When the initial uptake of tricarbonyl(trimethylenemethane)ruthenium after the inhibitor aniline (100 Pa; a layer with a one-molecule gap in each cell wherever it stays) on bare Ru(0001) versus amorphous Si3N4 with 4.3 F and 4.3 NH per nm² (gas-phase precursor at a pressure of 10 Pa) is calculated with transition-state theory on r²SCAN+rVV10 (no better than guessing on published processes) (remark: this method missed its lab check on sticking probabilities; first steps on ideal surfaces, not a film's selectivity; one patch of a glass that a learned potential made; the limits are for a further step that takes 1 s or no time; the slab has a lower form; this approach missed its lab check on selectivity; uptake on Ru(0001) may be too high; uptake on fluorinated Si3N4 may be too low), the lower limit of log10 of the uptake rate on Ru(0001) over that on fluorinated Si3N4 (250 °C) is 12.9, the lower limit of log10 of the uptake rate on Ru(0001) over that on fluorinated Si3N4 (350 °C) is 11.6, the upper limit of log10 of the uptake rate on Ru(0001) over that on fluorinated Si3N4 (250 °C) is 15.1 and the upper limit of log10 of the uptake rate on Ru(0001) over that on fluorinated Si3N4 (350 °C) is 14.3.